Relaxed structures from a DFT study of Cl2 adsorbed on hydroxylated bixbyite In2O3(111), with 3.4 bridging OH per nm²

They can include metastable forms and reference structures, such as a clean host or a free molecule. Learned potentials proposed many of the starting structures, and made any amorphous part.

A slab (Cl2H12In48O78), relaxed in r2SCAN+rVV10 with the first 49 atoms held:
140
Lattice="14.3236 0 0 -7.1618 12.4046 0 0 0 28" pbc="T T F"
H 4.276 0.312 5.001
H 11.913 3.546 5
H 5.291 8.563 5
H 0.086 6.326 5.257
H -1.729 9.163 5.256
H 1.632 9.319 5.257
O 4.125 0.157 5.938
O 12.12 3.493 5.937
O 5.232 8.755 5.94
O -0.043 6.332 6.211
O 1.694 9.202 6.211
O -1.659 9.272 6.21
O 3.449 5.996 6.622
O -3.696 6.417 6.621
O 0.241 12.394 6.621
O 8.838 3.029 6.812
O 5.363 3.233 6.812
O 7.277 6.14 6.812
O 10.528 0.131 6.859
O 2.008 3.218 6.858
O 8.942 9.053 6.859
In -1.904 5.331 7.169
In 3.492 8.091 7.17
In -1.595 11.385 7.169
In 3.666 1.933 7.328
In 7.031 1.986 7.265
In 10.812 2.209 7.328
In 9.084 5.096 7.264
In 5.364 5.319 7.264
In 7 8.26 7.328
In -0.003 8.269 7.389
In 1.7 5.216 7.525
In -3.497 8.32 7.525
In 1.79 11.269 7.525
In 0.347 2.245 7.673
In -5.394 10.978 7.673
In 5.04 11.583 7.672
O 1.87 0.644 7.817
O 12.826 1.298 7.816
O 6.782 10.46 7.818
O -0.257 4.351 8.133
O 3.517 10.007 8.134
O -3.268 10.448 8.133
O 5.279 0.783 8.196
O 11.002 4.181 8.196
O 5.197 7.437 8.195
O -1.653 7.294 8.305
O 1.667 7.327 8.305
O -0.021 10.185 8.306
O 7.327 2.252 9.326
O 5.452 4.942 9.326
O 8.723 5.19 9.337
O 10.546 1.832 9.549
O 3.473 2.359 9.522
O 7.449 8.209 9.527
O 1.942 4.888 9.687
O -3.91 8.272 9.688
O 1.961 11.651 9.707
O 0.298 2.028 9.842
O -5.553 11.136 9.845
O 5.26 11.647 9.85
In 12.55 1.35 10.148
In 2.056 0.869 10.158
In 5.383 1.326 10.18
In 10.498 4.034 10.207
In 5.57 7.072 10.206
In 6.892 10.183 10.17
In 0.002 4.151 10.31
In -3.568 10.326 10.326
In 3.572 10.328 10.32
In 7.161 4.125 10.365
In 0.26 10.479 10.442
In 8.76 1.186 10.512
In 3.815 4.237 10.465
In 1.787 6.932 10.457
In 8.906 6.978 10.464
In -2.062 7.391 10.463
O -0.294 6.25 10.773
O 1.905 9.022 10.773
O -1.61 9.529 10.789
O -1.929 3.386 10.938
O -3.267 12.393 10.942
O 5.197 9.042 10.953
O 6.858 0.101 11.053
O 10.829 5.911 11.132
O 3.772 6.424 11.126
O 5.596 3.053 11.387
O 8.889 3.256 11.391
O 7.001 6.02 11.375
O 1.647 0.991 12.299
O 12.688 0.955 12.291
O 7.2 10.48 12.302
O 0.27 3.959 12.486
O 3.318 4.091 12.468
O 9.022 7.471 12.47
O -3.87 10.188 12.495
O 3.597 10.676 12.507
O 9.064 0.747 12.632
O 0.366 10.315 12.66
O 1.49 6.997 12.774
O -1.879 7.601 12.76
In -0.339 6.055 12.97
In 2.057 9.105 12.974
In -1.733 9.651 13.025
In -1.672 3.081 13.097
In 5.36 9.41 13.116
In -3.71 12.338 13.097
In 7.123 0.077 13.173
In -7.133 12.396 13.209
In 3.491 6.082 13.327
In 10.657 6.338 13.327
In 10.95 0.197 13.395
In 7.283 6.292 13.45
In 1.887 2.945 13.467
In 8.945 2.954 13.47
In 5.195 3.201 13.455
In 8.76 9.29 13.459
O -1.994 5.062 13.789
O 3.766 8.161 13.758
O -1.836 11.62 13.764
O 7.014 2.132 13.894
O 8.951 5.036 13.887
O 5.462 5.258 13.893
O 3.663 1.842 14.029
O 10.897 2.28 13.988
O 6.916 8.302 14.034
O 0.03 1.946 14.397
O -5.475 11.414 14.401
O 5.537 11.441 14.359
O 2.168 4.805 14.678
O -4.1 8.112 14.675
H 5.469 11.374 15.317
H -0.103 1.956 15.351
Cl -0.141 9.014 15.396
H -5.399 11.54 15.352
O 2.92 12.053 15.419
Cl 1.504 10.71 15.464
H 2.224 4.853 15.636
H -4.047 8.068 15.633
H 9.658 0.411 15.836

A slab (Cl2H12In48O78), relaxed in r2SCAN+rVV10 with the first 49 atoms held:
140
Lattice="14.3236 0 0 -7.1618 12.4046 0 0 0 28" pbc="T T F"
H 4.276 0.312 5.001
H 11.913 3.546 5
H 5.291 8.563 5
H 0.086 6.326 5.257
H -1.729 9.163 5.256
H 1.632 9.319 5.257
O 4.125 0.157 5.938
O 12.12 3.493 5.937
O 5.232 8.755 5.94
O -0.043 6.332 6.211
O 1.694 9.202 6.211
O -1.659 9.272 6.21
O 3.449 5.996 6.622
O -3.696 6.417 6.621
O 0.241 12.394 6.621
O 8.838 3.029 6.812
O 5.363 3.233 6.812
O 7.277 6.14 6.812
O 10.528 0.131 6.859
O 2.008 3.218 6.858
O 8.942 9.053 6.859
In -1.904 5.331 7.169
In 3.492 8.091 7.17
In -1.595 11.385 7.169
In 3.666 1.933 7.328
In 7.031 1.986 7.265
In 10.812 2.209 7.328
In 9.084 5.096 7.264
In 5.364 5.319 7.264
In 7 8.26 7.328
In -0.003 8.269 7.389
In 1.7 5.216 7.525
In -3.497 8.32 7.525
In 1.79 11.269 7.525
In 0.347 2.245 7.673
In -5.394 10.978 7.673
In 5.04 11.583 7.672
O 1.87 0.644 7.817
O 12.826 1.298 7.816
O 6.782 10.46 7.818
O -0.257 4.351 8.133
O 3.517 10.007 8.134
O -3.268 10.448 8.133
O 5.279 0.783 8.196
O 11.002 4.181 8.196
O 5.197 7.437 8.195
O -1.653 7.294 8.305
O 1.667 7.327 8.305
O -0.021 10.185 8.306
O 7.316 2.241 9.329
O 5.444 4.944 9.326
O 8.72 5.21 9.327
O 10.548 1.847 9.53
O 3.478 2.34 9.526
O 7.449 8.216 9.522
O 1.943 4.882 9.685
O -3.906 8.277 9.69
O 1.96 11.646 9.693
O 0.285 2.018 9.849
O -5.558 11.137 9.845
O 5.262 11.65 9.852
In 2.056 0.87 10.172
In 5.417 1.279 10.209
In 12.531 1.344 10.17
In 10.501 4.051 10.206
In 5.56 7.071 10.206
In 6.888 10.183 10.171
In 0.005 4.14 10.305
In -3.582 10.331 10.314
In 3.574 10.326 10.307
In 7.155 4.136 10.356
In 8.762 1.196 10.472
In 3.816 4.214 10.463
In 1.786 6.925 10.454
In 8.901 6.988 10.463
In -2.059 7.392 10.455
In 0.267 10.486 10.457
O -0.294 6.25 10.77
O 1.886 9.022 10.769
O -1.605 9.53 10.776
O -1.931 3.385 10.946
O 5.194 9.035 10.948
O -3.261 12.381 10.949
O 6.89 0.053 11.142
O 10.842 5.928 11.133
O 3.762 6.419 11.131
O 5.601 3.04 11.375
O 8.88 3.334 11.373
O 6.994 6.032 11.371
O 1.64 0.968 12.306
O 12.609 0.96 12.34
O 7.18 10.484 12.306
O 9.147 0.882 12.491
O 0.285 3.954 12.475
O 3.322 4.066 12.464
O 9.024 7.485 12.463
O -3.884 10.195 12.49
O 3.594 10.649 12.471
O 1.489 6.981 12.8
O -1.863 7.617 12.805
O 0.367 10.203 12.803
In -0.344 6.035 12.952
In 2.105 9.083 12.953
In -1.773 9.683 12.958
In -1.643 3.062 13.092
In 5.362 9.409 13.121
In -3.683 12.334 13.115
In 7.149 12.399 13.221
In 3.497 6.05 13.33
In 10.651 6.344 13.327
In 0.165 12.399 13.336
In 8.877 2.978 13.44
In 5.211 3.164 13.446
In 7.273 6.293 13.447
In 10.833 0.126 13.468
In 1.895 2.924 13.475
In 8.749 9.296 13.47
O -2.002 5.042 13.762
O 3.782 8.137 13.769
O -1.787 11.607 13.772
O 7.018 2.105 13.896
O 8.945 5.051 13.89
O 5.467 5.231 13.881
O 3.671 1.827 14.036
O 10.849 2.334 14.037
O 6.914 8.295 14.036
O 0.048 1.946 14.376
O -5.507 11.403 14.402
O 5.46 11.41 14.37
O 2.179 4.783 14.688
O -4.108 8.116 14.691
O 1.935 11.883 14.683
H -0.152 1.916 15.321
H 5.509 11.418 15.337
H -5.467 11.521 15.358
H 2.306 4.776 15.641
H -4.201 7.99 15.64
H 1.917 12.029 15.633
Cl 11.616 1.653 15.885
Cl 12.682 0.632 17.518

A slab (Cl2H12In48O78), relaxed in r2SCAN+rVV10 with the first 49 atoms held:
140
Lattice="14.3236 0 0 -7.1618 12.4046 0 0 0 28" pbc="T T F"
H 4.276 0.312 5.001
H 11.913 3.546 5
H 5.291 8.563 5
H 0.086 6.326 5.257
H -1.729 9.163 5.256
H 1.632 9.319 5.257
O 4.125 0.157 5.938
O 12.12 3.493 5.937
O 5.232 8.755 5.94
O -0.043 6.332 6.211
O 1.694 9.202 6.211
O -1.659 9.272 6.21
O 3.449 5.996 6.622
O -3.696 6.417 6.621
O 0.241 12.394 6.621
O 8.838 3.029 6.812
O 5.363 3.233 6.812
O 7.277 6.14 6.812
O 10.528 0.131 6.859
O 2.008 3.218 6.858
O 8.942 9.053 6.859
In -1.904 5.331 7.169
In 3.492 8.091 7.17
In -1.595 11.385 7.169
In 3.666 1.933 7.328
In 7.031 1.986 7.265
In 10.812 2.209 7.328
In 9.084 5.096 7.264
In 5.364 5.319 7.264
In 7 8.26 7.328
In -0.003 8.269 7.389
In 1.7 5.216 7.525
In -3.497 8.32 7.525
In 1.79 11.269 7.525
In 0.347 2.245 7.673
In -5.394 10.978 7.673
In 5.04 11.583 7.672
O 1.87 0.644 7.817
O 12.826 1.298 7.816
O 6.782 10.46 7.818
O -0.257 4.351 8.133
O 3.517 10.007 8.134
O -3.268 10.448 8.133
O 5.279 0.783 8.196
O 11.002 4.181 8.196
O 5.197 7.437 8.195
O -1.653 7.294 8.305
O 1.667 7.327 8.305
O -0.021 10.185 8.306
O 7.316 2.252 9.325
O 5.455 4.941 9.325
O 8.723 5.208 9.331
O 10.55 1.841 9.529
O 3.479 2.347 9.525
O 7.449 8.216 9.527
O 1.94 4.881 9.688
O -3.906 8.276 9.69
O 1.96 11.647 9.695
O 0.292 2.023 9.846
O -5.561 11.139 9.848
O 5.257 11.648 9.85
In 2.056 0.873 10.166
In 5.404 1.297 10.198
In 12.541 1.348 10.156
In 10.503 4.049 10.206
In 5.565 7.071 10.205
In 6.885 10.186 10.168
In 0 4.143 10.314
In -3.58 10.33 10.312
In 3.569 10.331 10.319
In 7.162 4.135 10.366
In 8.758 1.198 10.466
In 3.819 4.224 10.462
In 1.788 6.926 10.457
In 8.904 6.987 10.465
In -2.055 7.389 10.457
In 0.269 10.484 10.456
O -0.296 6.247 10.779
O 1.898 9.024 10.778
O -1.609 9.529 10.771
O -1.934 3.384 10.947
O 5.193 9.042 10.944
O -3.266 12.385 10.945
O 6.868 0.067 11.106
O 10.842 5.927 11.136
O 3.771 6.411 11.119
O 5.604 3.043 11.38
O 8.89 3.309 11.377
O 7 6.033 11.376
O 12.66 0.944 12.302
O 1.647 0.979 12.31
O 7.179 10.483 12.315
O 9.117 0.818 12.491
O 0.268 3.943 12.49
O 3.329 4.068 12.465
O 9.029 7.482 12.468
O -3.881 10.197 12.488
O 3.597 10.661 12.513
O 0.369 10.249 12.747
O 1.5 6.976 12.772
O -1.852 7.621 12.804
In -0.332 6.037 12.973
In 2.094 9.07 12.977
In -1.762 9.683 12.954
In -1.685 3.061 13.107
In 5.367 9.401 13.107
In -3.684 12.339 13.105
In -7.157 12.401 13.215
In 7.27 0.025 13.271
In 3.506 6.049 13.327
In -3.662 6.347 13.33
In 10.876 0.184 13.413
In 8.96 2.957 13.45
In 1.894 2.931 13.466
In 5.228 3.167 13.451
In 7.287 6.286 13.452
In 8.757 9.293 13.468
O 3.812 8.116 13.727
O -1.998 5.054 13.779
O -1.797 11.609 13.774
O 7.052 2.114 13.895
O 8.965 5.044 13.888
O 5.48 5.228 13.89
O 3.677 1.831 14.036
O 10.891 2.255 14.031
O 6.923 8.299 14.043
O 0.026 1.938 14.403
O -5.496 11.406 14.405
O 5.46 11.477 14.402
O 2.174 4.782 14.677
O -4.099 8.124 14.69
O 1.914 11.97 14.832
H -0.111 1.945 15.356
H 5.501 11.36 15.357
H -5.416 11.524 15.357
H 2.249 4.833 15.634
H -4.154 8.017 15.643
Cl 1.566 9.92 15.615
H 9.002 0.07 15.652
Cl 1.117 7.907 16.178

A slab (Cl2H12In48O78), relaxed in r2SCAN+rVV10 with the first 49 atoms held:
140
Lattice="14.3236 0 0 -7.1618 12.4046 0 0 0 28" pbc="T T F"
H 4.276 0.312 5.001
H 11.913 3.546 5
H 5.291 8.563 5
H 0.086 6.326 5.257
H -1.729 9.163 5.256
H 1.632 9.319 5.257
O 4.125 0.157 5.938
O 12.12 3.493 5.937
O 5.232 8.755 5.94
O -0.043 6.332 6.211
O 1.694 9.202 6.211
O -1.659 9.272 6.21
O 3.449 5.996 6.622
O -3.696 6.417 6.621
O 0.241 12.394 6.621
O 8.838 3.029 6.812
O 5.363 3.233 6.812
O 7.277 6.14 6.812
O 10.528 0.131 6.859
O 2.008 3.218 6.858
O 8.942 9.053 6.859
In -1.904 5.331 7.169
In 3.492 8.091 7.17
In -1.595 11.385 7.169
In 3.666 1.933 7.328
In 7.031 1.986 7.265
In 10.812 2.209 7.328
In 9.084 5.096 7.264
In 5.364 5.319 7.264
In 7 8.26 7.328
In -0.003 8.269 7.389
In 1.7 5.216 7.525
In -3.497 8.32 7.525
In 1.79 11.269 7.525
In 0.347 2.245 7.673
In -5.394 10.978 7.673
In 5.04 11.583 7.672
O 1.87 0.644 7.817
O 12.826 1.298 7.816
O 6.782 10.46 7.818
O -0.257 4.351 8.133
O 3.517 10.007 8.134
O -3.268 10.448 8.133
O 5.279 0.783 8.196
O 11.002 4.181 8.196
O 5.197 7.437 8.195
O -1.653 7.294 8.305
O 1.667 7.327 8.305
O -0.021 10.185 8.306
O 7.308 2.243 9.328
O 5.446 4.944 9.328
O 8.716 5.211 9.326
O 10.555 1.842 9.518
O 3.48 2.342 9.525
O 7.449 8.217 9.524
O 1.942 4.882 9.689
O -3.905 8.279 9.692
O 1.956 11.647 9.688
O 0.29 2.021 9.844
O -5.555 11.137 9.849
O 5.262 11.646 9.848
In 2.054 0.873 10.158
In 5.415 1.284 10.207
In 12.537 1.345 10.166
In 10.502 4.05 10.205
In 5.563 7.07 10.206
In 6.889 10.183 10.173
In 0.001 4.138 10.312
In -3.579 10.328 10.314
In 3.573 10.338 10.316
In 7.159 4.136 10.369
In 0.266 10.491 10.45
In 8.765 1.204 10.45
In 3.816 4.218 10.464
In 1.783 6.928 10.458
In 8.9 6.985 10.465
In -2.062 7.378 10.456
O -0.292 6.247 10.773
O 1.883 9.033 10.781
O -1.601 9.526 10.768
O -1.933 3.383 10.945
O 5.191 9.039 10.945
O -3.266 12.382 10.948
O 6.873 0.046 11.145
O 10.835 5.926 11.134
O 3.761 6.427 11.131
O 5.597 3.04 11.375
O 8.887 3.32 11.366
O 6.992 6.032 11.377
O 12.651 0.939 12.31
O 1.633 0.984 12.299
O 7.192 10.483 12.315
O 9.167 0.845 12.443
O 0.267 3.942 12.486
O 3.326 4.072 12.465
O 9.02 7.492 12.458
O -3.849 10.207 12.511
O 3.606 10.661 12.493
O 1.485 6.984 12.801
O -1.864 7.603 12.797
O 0.351 10.213 12.824
In -1.757 9.661 12.939
In -0.345 6.025 12.959
In 2.101 9.091 12.962
In -1.691 3.053 13.109
In 5.36 9.407 13.108
In -3.728 12.354 13.09
In 7.155 12.4 13.214
In 7.39 0.024 13.315
In 3.501 6.054 13.329
In 10.646 6.34 13.344
In 8.976 2.958 13.444
In 5.238 3.161 13.448
In 10.856 0.176 13.465
In 1.89 2.939 13.468
In 7.286 6.29 13.456
In 8.76 9.285 13.489
O -1.77 11.685 13.74
O -2.005 5.047 13.772
O 3.778 8.141 13.774
O 7.066 2.116 13.875
O 8.954 5.039 13.867
O 5.47 5.23 13.886
O 3.672 1.83 14.028
O 10.898 2.265 14.04
O 6.902 8.299 14.029
O 0.035 1.936 14.402
O -5.488 11.409 14.398
O 5.467 11.459 14.405
O 2.172 4.787 14.691
O -4.227 8.02 14.701
O 1.939 11.907 14.688
H -5.377 11.514 15.35
H -0.101 1.945 15.356
H 5.53 11.334 15.358
H 2.31 4.779 15.642
H -3.836 8.202 15.563
Cl -2.036 10.551 15.578
H 1.861 12.04 15.636
Cl -2.379 9.23 17.259
